[DFT-HSE06] Na₃CuTa₄O₁₂ (space group R3): theoretical band gap with spin-orbit coupling = 2.38 eV
[DFT-HSE06] BiGaGe₆O₁₆ (space group Pmmn): theoretical band gap with spin-orbit coupling = 2.07 eV
[DFT-HSE06] SrLa₅Ga₅HfO₁₈ (space group P3): theoretical band gap with spin-orbit coupling = 5.70 eV
[DFT-HSE06] Sr₂La₁₀Ga₁₀HfSiO₃₆ (space group P3): theoretical band gap with spin-orbit coupling = 5.43 eV